Fm-3m TiN(100) on P63/mmc Er(0001) by r2SCAN+rVV10 → work of separation 2.62 J m⁻², shortest distance across the interface 2.31 Å, contact potential difference -0.510 eV
cubic BaNbO<sub>3</sub> (110) deposited on cubic Mo<sub>3</sub>Ge (110) by r2SCAN+rVV10 → work of separation 2.31 J m⁻², shortest distance across the interface 1.93 Å, contact potential difference -0.774 eV
Pca21 HfO2(100) on Fm-3m BaTe(100) by r2SCAN+rVV10 → work of separation 0.853 J m⁻², shortest distance across the interface 2.81 Å, interface dipole Δ 1.04 eV
cubic TiW (111) [bcc (111)] deposited on cubic Cs<sub>2</sub>TeBr<sub>6</sub> (111) by r2SCAN+rVV10 (remark: this method failed a lab check: work of separation) → work of separation 1.54 J m⁻²